Task: estimate the HSE06 result for a substitutional chlorine impurity at the oxygen site adjacent to a fluorine interstitial in monoclinic O<sub>2</sub>Zr (charge -1, spin 1/2, on the O site with 3 Zr at a mean 2.09 Å, about C1 symmetry, nucleus: O with 4 Zr at 2.12 to 2.27 Å, 2.12 Å from the atom with the most spin).
Answer: principal component of A(¹⁷O) with the smallest absolute value 6.41 MHz, intermediate-magnitude principal value of the ¹⁷O hyperfine tensor 8.74 MHz, ¹⁷O principal hyperfine coupling constant (largest in magnitude) -11.3 MHz and core contribution to the ¹⁷O Fermi contact term 2.99 MHz

Q: What does HSE06 give for a substitutional scandium impurity at the hafnium site adjacent to a substitutional tungsten impurity at the hafnium site in m-HfO<sub>2</sub> (charge +2, spin 1/2, about C1 symmetry, nucleus: O with 2 Hf at 2.14 to 2.25 Å and 1 Sc at 2.18 Å, with the most spin)?
A: The principal component of A(¹⁷O) with the smallest absolute value is 78.8 MHz, the intermediate-magnitude principal value of the ¹⁷O hyperfine tensor is 79.6 MHz, the ¹⁷O principal hyperfine coupling constant (largest in magnitude) is -293 MHz and the core contribution to the ¹⁷O Fermi contact term is 105 MHz.

Task: estimate the HSE06 result for a silicon antisite on the hafnium site adjacent to a hafnium vacancy defect in hafnon (HfO<sub>4</sub>Si) (charge 0, spin 1, about C1 symmetry, nucleus: O with 1 Si at 1.62 Å and 2 Hf at 2.12 to 2.34 Å, 5.22 Å from the atom with the most spin).
Answer: principal component of A(¹⁷O) with the smallest absolute value -0.44 MHz, intermediate-magnitude principal value of the ¹⁷O hyperfine tensor -0.48 MHz, ¹⁷O principal hyperfine coupling constant (largest in magnitude) -8.28 MHz and core contribution to the ¹⁷O Fermi contact term 2.02 MHz

Task: estimate the HSE06 result for a substitutional tantalum impurity at the hafnium site adjacent to a hydrogen interstitial in HfO<sub>4</sub>Zr (space group Pc, No. 7) (polar orthorhombic phase, Hf and Zr in alternate (001) planes, charge +1, spin 1/2, about C1 symmetry, nucleus: O with 1 Ta at 2.08 Å, 2 Zr at 2.13 to 2.26 Å and 1 Hf at 2.30 Å, 2.08 Å from the atom with the most spin) (remark: this charge is never the stable one).
Answer: principal component of A(¹⁷O) with the smallest absolute value -2.63 MHz, intermediate-magnitude principal value of the ¹⁷O hyperfine tensor 4.06 MHz, ¹⁷O principal hyperfine coupling constant (largest in magnitude) 5.62 MHz and core contribution to the ¹⁷O Fermi contact term 0.16 MHz

Task: estimate the HSE06 result for a substitutional lithium impurity at the magnesium site adjacent to an oxygen vacancy defect in MgO (charge 0, spin 1/2, about C4v symmetry, nucleus: O with 6 Mg at 2.09 to 2.11 Å, 4.66 Å from the atom with the most spin, mean of 4 alike).
Answer: principal component of A(¹⁷O) with the smallest absolute value -1.14 MHz, intermediate-magnitude principal value of the ¹⁷O hyperfine tensor -1.16 MHz, ¹⁷O principal hyperfine coupling constant (largest in magnitude) -1.58 MHz and core contribution to the ¹⁷O Fermi contact term 0.05 MHz

Q: What does HSE06 give for a substitutional hafnium impurity at the aluminum site adjacent to an aluminum vacancy defect in alpha-Al<sub>2</sub>O<sub>3</sub> (charge 0, spin 1, about C1 symmetry, nucleus: O with 4 Al at 1.85 to 2.08 Å, 2.29 Å from the atom with the most spin)?
A: The principal component of A(¹⁷O) with the smallest absolute value is -4.99 MHz, the intermediate-magnitude principal value of the ¹⁷O hyperfine tensor is -5.10 MHz, the ¹⁷O principal hyperfine coupling constant (largest in magnitude) is -41.2 MHz and the core contribution to the ¹⁷O Fermi contact term is 9.83 MHz.

Q: What does HSE06 give for a substitutional cobalt impurity at the titanium site in tetragonal O<sub>3</sub>SrTi (charge -1, spin 2, about C1 symmetry, nucleus: O with 1 Ti at 1.87 Å, 1 Co at 2.02 Å and 2 Sr at 2.66 to 2.67 Å, 2.02 Å from the atom with the most spin) (remark: the ground state is unsure; some of the distortion may be the host's own)?
A: The principal component of A(¹⁷O) with the smallest absolute value is -11.9 MHz, the intermediate-magnitude principal value of the ¹⁷O hyperfine tensor is -12.0 MHz, the ¹⁷O principal hyperfine coupling constant (largest in magnitude) is -19.7 MHz and the core contribution to the ¹⁷O Fermi contact term is 3.56 MHz.

Q: What does HSE06 give for a substitutional vanadium impurity at the titanium site in rutile O<sub>2</sub>Ti (space group P4<sub>2</sub>/mnm, No. 136) (charge 0, spin 1/2, about C2v symmetry, nucleus: O with 3 Ti at 1.93 to 2.00 Å, 5.45 Å from the atom with the most spin, mean of 4 alike) (remark: its structure isn't quite that of the measured centre)?
A: The principal component of A(¹⁷O) with the smallest absolute value is -0.87 MHz, the intermediate-magnitude principal value of the ¹⁷O hyperfine tensor is -0.91 MHz, the ¹⁷O principal hyperfine coupling constant (largest in magnitude) is -1.03 MHz and the core contribution to the ¹⁷O Fermi contact term is -0.05 MHz.